[DFT (PBEsol)] tetragonal Al3AsSb2 (I-4m2): elastic constant C13 = 44.27 GPa, elastic constant C33 = 86.48 GPa, elastic constant C44 = 39.98 GPa, Poisson's ratio (Hill average) = 0.272, Vickers hardness (empirical estimate) = 4.768 GPa, longitudinal speed of sound in a polycrystal = 4.960 km/s
[DFT (PBEsol)] RhPdZnAl (P4mm): elastic constant C13 = 160.2 GPa, elastic constant C33 = 234.5 GPa, elastic constant C44 = 101.7 GPa, Poisson's ratio (Hill average) = 0.340, longitudinal speed of sound in a polycrystal = 5.446 km/s, transverse speed of sound in a polycrystal = 2.682 km/s